Computed values

formula & space group & system & functional & remark & E_form [eV] \\
\hline
Ag7Al3 & P1 & neutral Ag vacancy (V_Ag) (site 5 of 7), Al-rich environment, 30 atoms per supercell & r2SCAN & - & 0.69 \\
Co2CuAl2 & I4/mmm & neutral Cu vacancy (V_Cu), 25-atom supercell, referenced to the pure elements & PET-OMat-S (machine-learned potential) & - & 0.57 \\
ScInN2 & C2/c & neutral interstitial N (N_i), 32-atom supercell, referenced to the pure elements & MS1 & doubtful: it includes the strain energy of another functional's geometry & 3.94 \\
Y8Te & P-62m & neutral Xe interstitial defect (Xe_i), Y-rich environment, 27 atoms per supercell & PET-OMat-S (machine-learned potential) & - & 3.10 \\
Ta2VFe3 & P6_3/mmc & neutral Ta vacancy (Vac_Ta), 36-atom supercell, referenced to the pure elements & vdW-DF2 & doubtful: it includes the strain energy of another functional's geometry & 2.46 \\
LaPd2GaGe & P4/nmm & neutral C interstitial, 30-atom cell, from the pure elements & PET-OMAD-S (machine-learned potential) & - & 2.28 \\
Ge2Si3C3 & Pm & neutral Si-on-Ge antisite (Si_Ge) (site 2 of 2), 32-atom supercell, referenced to the pure elements & r2SCAN+SOC & doubtful: it includes the strain energy of another functional's geometry & -0.33 \\
YbPb & P4/mmm & neutral Pb vacancy (V_Pb), Pb-rich environment, 32 atoms per supercell & r2SCAN+D3(BJ) & doubtful: it includes the strain energy of another functional's geometry & 1.56 \\
AgCu4In & F-43m & neutral Ag vacancy (V_Ag), 24-atom supercell, referenced to the pure elements & BLYP & doubtful: it includes the strain energy of another functional's geometry & 0.18 \\
Ga2Al3As4Sb & Imm2 & neutral F interstitial defect (F_i), 30-atom supercell, referenced to the pure elements & HSE06 & doubtful: it includes the strain energy of another functional's geometry & -2.64 \\
Ca2Ni3CuSi2 & P3m1 & neutral Si vacancy (V_Si) (next to 3 Cu and 3 Ni), 32-atom supercell, referenced to the pure elements & r2SCAN & - & 3.20 \\
Co2PdAl3 & P4/mmm & neutral Co vacancy (V_Co), 24-atom supercell, referenced to the pure elements & MACE-MPA-0 (machine-learned potential) & doubtful: it relaxed to a cell whose proportions differ from the given one's by over 8% & 1.15 \\